{"formula": "monoclinic (P21/c) ZrO2 with Yb on 12.5% of the cation sites and compensating vacancies on 3.12% of the O sites", "case": "stress-free, one quasi-random Zr28Yb4O62 cell", "xc": "r²SCAN+rVV10", "remark": "not checked against measurements", "energy referenced to the polar Pca21 structure [meV per formula unit]": -17.9}
{"formula": "non-polar orthorhombic (Pbcn) HfO2 with Ta on 12.5% of the cation sites and charge-compensating vacancies on 3.12% of the cation sites", "case": "fully relaxed Hf27Ta4O64 supercell, one special quasi-random structure", "xc": "PBEsol", "remark": "not checked against measurements", "energy referenced to the polar Pca21 structure [meV per formula unit]": 34.9}
{"formula": "La-doped tetragonal (P42/nmc) ZrO2 with La on 12.5% of cation sites and compensating vacancies on 3.12% of O sites", "case": "fully relaxed Zr28La4O62 supercell, one special quasi-random structure", "xc": "HSE06 on r²SCAN+rVV10 geometries", "remark": "the same calculation in r2SCAN+rVV10 missed its lab check; the polar phase is strongly distorted", "energy referenced to the polar Pca21 structure [meV per formula unit]": -24.3}
{"formula": "tetragonal P42/nmc HfO2 with Nb substituting 12.5% of the cation sites and N substituting 6.25% of the anion sites", "case": "fully relaxed Hf28Nb4O60N4 supercell, one special quasi-random structure", "xc": "PBEsol", "remark": "the same calculation in r2SCAN+rVV10 missed its lab check", "energy referenced to the polar Pca21 structure [meV per formula unit]": 62.3}
{"formula": "Ga+Ta co-substituted ZrO2 with the tetragonal P42/nmc structure (cation-site fractions: 3.12% Ga, 3.12% Ta)", "case": "fully relaxed Zr30GaTaO64 supercell, one special quasi-random structure", "xc": "r²SCAN+rVV10", "remark": "this method missed its lab check", "energy referenced to the polar Pca21 structure [meV per formula unit]": 11.7}
{"formula": "non-polar orthorhombic (Pbcn) ZrO2 with Sn on 18.8% of the cation sites", "case": "stress-free, one quasi-random Zr26Sn6O64 cell", "xc": "r²SCAN+rVV10", "remark": "not checked against measurements", "energy referenced to the polar Pca21 structure [meV per formula unit]": 31.8}
{"formula": "antipolar orthorhombic (Pbca) ZrO2 with Y on 12.5% of the cation sites and compensating vacancies on 3.12% of the O sites, with the dopants filling adjacent cation planes in turn, normal to the polar phase's c axis", "case": "supercell of Zr28Y4O62, σij = 0 for all components", "xc": "r²SCAN+rVV10", "remark": "not checked against measurements; the polar phase is strongly distorted", "energy referenced to the polar Pca21 structure [meV per formula unit]": -2.8}
{"formula": "Pb-doped tetragonal (P42/nmc) Hf0.5Zr0.5O2 with Pb on 6.25% of cation sites and compensating vacancies on 3.12% of O sites", "case": "fully relaxed Hf15Zr15Pb2O62 supercell, one special quasi-random structure", "xc": "r2SCAN", "remark": "the same calculation in r2SCAN+rVV10 missed its lab check; the tetragonal cell is distorted, and is tetragonal only on average", "energy referenced to the polar Pca21 structure [meV per formula unit]": 10.6}
{"formula": "monoclinic (P21/c) Hf0.5Zr0.5O2 with La on 3.12% and Ga on 3.12% of cation sites and compensating vacancies on 1.56% of O sites", "case": "fully relaxed Hf15Zr15LaGaO63 supercell, one special quasi-random structure", "xc": "LDA", "remark": "not checked against measurements", "energy referenced to the polar Pca21 structure [meV per formula unit]": -22.5}
{"formula": "tetragonal (P42/nmc) HfO2 with Mo on 6.25% of the cation sites and compensating vacancies on 3.12% of the cation sites", "case": "stress-free, one quasi-random Hf29Mo2O64 cell", "xc": "PBEsol", "remark": "the same calculation in r2SCAN+rVV10 missed its lab check; the tetragonal cell is distorted, and is tetragonal only on average", "energy referenced to the polar Pca21 structure [meV per formula unit]": 25.9}
{"formula": "antipolar orthorhombic (Pbca) ZrO2 with Sr on 9.38% of the cation sites and compensating vacancies on 4.69% of the O sites", "case": "stress-free, one quasi-random Zr29Sr3O61 cell", "xc": "HSE06 on r²SCAN+rVV10 geometries", "remark": "not checked against measurements", "energy referenced to the polar Pca21 structure [meV per formula unit]": -19.5}
{"formula": "gallium and niobium co-doped o-Hf0.5Zr0.5O2 (Pbcn), dopant contents 12.5% Ga and 12.5% Nb of cation sites", "case": "fully relaxed Hf12Zr12Ga4Nb4O64 supercell, one special quasi-random structure", "xc": "r2SCAN", "remark": "not checked against measurements", "energy referenced to the polar Pca21 structure [meV per formula unit]": -7.4}
{"formula": "tetragonal P42/nmc ZrO2 with Al substituting 6.25% of the cation sites and F substituting 3.12% of the anion sites", "case": "fully relaxed Zr30Al2O62F2 supercell, one special quasi-random structure", "xc": "LDA", "remark": "the same calculation in r2SCAN+rVV10 missed its lab check", "energy referenced to the polar Pca21 structure [meV per formula unit]": -9.5}
{"formula": "bismuth-doped HfO2, antipolar orthorhombic phase (Pbca), 12.5% of cation sites doped, 3.12% of oxygen sites vacant as compensation", "case": "fully relaxed Hf28Bi4O62 supercell, one special quasi-random structure", "xc": "HSE06 on r²SCAN+rVV10 geometries", "remark": "not checked against measurements", "energy referenced to the polar Pca21 structure [meV per formula unit]": 7.2}
{"formula": "non-polar orthorhombic (Pbcn) HfO2 with Y on 6.25% of the cation sites, compensating vacancies on 1.56% of the O sites and uncompensated vacancies on 3.12% of the O sites", "case": "fully relaxed Hf30Y2O61 supercell, one special quasi-random structure", "xc": "PBEsol", "remark": "not checked against measurements; an electronic state is unsure", "energy referenced to the polar Pca21 structure [meV per formula unit]": 90.2}
{"formula": "neodymium-doped Hf0.5Zr0.5O2, antipolar orthorhombic phase (Pbca), 12.5% of cation sites doped, 3.12% of oxygen sites vacant as compensation", "case": "fully relaxed Hf14Zr14Nd4O62 supercell, one special quasi-random structure", "xc": "r²SCAN+rVV10", "remark": "not checked against measurements", "energy referenced to the polar Pca21 structure [meV per formula unit]": -1.6}
{"formula": "Al-doped monoclinic HfO2 (P21/c) with Al on 6.25% of cation sites and charge-compensating vacancies on 1.56% of O sites", "case": "fully relaxed Hf30Al2O63 supercell, one special quasi-random structure", "xc": "r²SCAN+rVV10", "remark": "not checked against measurements", "energy referenced to the polar Pca21 structure [meV per formula unit]": -42.1}
{"formula": "tetragonal (P42/nmc) Hf0.5Zr0.5O2 with Y on 6.25% of the cation sites, Ce on 3.12% of the cation sites and compensating vacancies on 1.56% of the O sites", "case": "stress-free, one quasi-random Zr15Hf14Y2CeO63 cell", "xc": "PBEsol", "remark": "the same calculation in r2SCAN+rVV10 missed its lab check", "energy referenced to the polar Pca21 structure [meV per formula unit]": 11.5}
{"formula": "tetragonal (P42/nmc) HfO2 with Sr on 6.25% of the cation sites and compensating vacancies on 3.12% of the O sites, with the dopants filling adjacent cation planes in turn, normal to the polar phase's b axis", "case": "stress-free, Hf30Sr2O62 cell", "xc": "PBEsol", "remark": "the same calculation in r2SCAN+rVV10 missed its lab check; the tetragonal cell is distorted, and is tetragonal only on average", "energy referenced to the polar Pca21 structure [meV per formula unit]": -14.7}
{"formula": "tetragonal (P42/nmc) Hf0.5Zr0.5O2 with Sc on 6.25% of the cation sites, compensating vacancies on 1.56% of the O sites and uncompensated vacancies on 3.12% of the O sites", "case": "stress-free, one quasi-random Hf15Zr15Sc2O61 cell", "xc": "HSE06 on r²SCAN+rVV10 geometries", "remark": "the same calculation in r2SCAN+rVV10 missed its lab check", "energy referenced to the polar Pca21 structure [meV per formula unit]": 22.0}
{"formula": "t-phase (P42/nmc) ZrO2 with La and Ti dopants on 12.5% and 6.25% of the cation sites and compensating vacancies on 3.12% of the O sublattice", "case": "fully relaxed Zr26La4Ti2O62 supercell, one special quasi-random structure", "xc": "HSE06 on r²SCAN+rVV10 geometries", "remark": "the same calculation in r2SCAN+rVV10 missed its lab check; the polar phase is strongly distorted; the tetragonal cell is distorted, and is tetragonal only on average", "energy referenced to the polar Pca21 structure [meV per formula unit]": -30.6}
{"formula": "Sc-doped m-HfO2 (space group P21/c), 6.25 cat.% Sc, with 1.56% compensating and 3.12% uncompensated vacancies on the O sites", "case": "fully relaxed Hf30Sc2O61 supercell, one special quasi-random structure", "xc": "HSE06 on r²SCAN+rVV10 geometries", "remark": "not checked against measurements", "energy referenced to the polar Pca21 structure [meV per formula unit]": -57.6}
{"formula": "t-phase (P42/nmc) ZrO2 with Al and Ge dopants on 12.5% and 6.25% of the cation sites and compensating vacancies on 3.12% of the O sublattice", "case": "fully relaxed Zr26Al4Ge2O62 supercell, one special quasi-random structure", "xc": "HSE06 on r²SCAN+rVV10 geometries", "remark": "the same calculation in r2SCAN+rVV10 missed its lab check; the polar phase is strongly distorted; the tetragonal cell is distorted, and is tetragonal only on average", "energy referenced to the polar Pca21 structure [meV per formula unit]": -106.1}
{"formula": "antipolar orthorhombic (Pbca) Hf0.5Zr0.5O2 with Y on 6.25% of the cation sites, compensating vacancies on 1.56% of the O sites and uncompensated vacancies on 3.12% of the O sites", "case": "stress-free, one quasi-random Hf15Zr15Y2O61 cell", "xc": "HSE06 on r²SCAN+rVV10 geometries", "remark": "not checked against measurements", "energy referenced to the polar Pca21 structure [meV per formula unit]": -5.4}